Compound	Symmetry	Method	Result
MgHg₂Be₂Te₅	#160	r2SCAN	mean electron effective mass 0.11 m_e
ordered W₀.₅Mo₀.₅S₂	#51	rev-vdW-DF2	volume 18.0 Å³/atom
SnPtS₂Te₂	#10	SCAN	computed band gap 0.00 eV
Cu₃Co₅	#25	BEEF-vdW	net magnetic moment 1.00 μB/atom